Computed values

We ran r2SCAN+rVV10 on a free-standing (110) film of 6 cation layers cut from tetragonal (P42/nmc) HfO2 (indexed on a 3.6 × 3.6 × 5.2 Å cell, with 1 × (3 O replaced by 2 N) on each face per 26 Å² cell) (remark: not checked against measurements) and found that its parent bulk phase energy with the monoclinic (P21/c) bulk set to zero is 127.8 meV per cation.

We ran r2SCAN on r2SCAN+rVV10 geometries on a freestanding ZrO<sub>2</sub> membrane with (001) faces and 6 cation layers, derived from the polar oIII polymorph (Pca2_1) (polar axis: c, substitution: O → NH, number per face per cell: 1, cell area: 27 Å², face labels: by as-cut polarization) (remark: not checked against measurements) and found that its parent bulk phase energy with the monoclinic (P21/c) bulk set to zero is 50.0 meV per cation.

When a free-standing (001) film of 6 cation layers cut from tetragonal (P42/nmc) Hf0.5Zr0.5O2 (indexed on a 3.6 × 3.6 × 5.2 Å cell, Hf and Zr in alternate planes, with 3 H2O taken up on each face per 26 Å² cell) is calculated with one-shot HSE06 on r2SCAN+rVV10 orbitals and geometries (remark: not checked against measurements), the parent bulk phase energy with the monoclinic (P21/c) bulk set to zero is 125.5 meV per cation.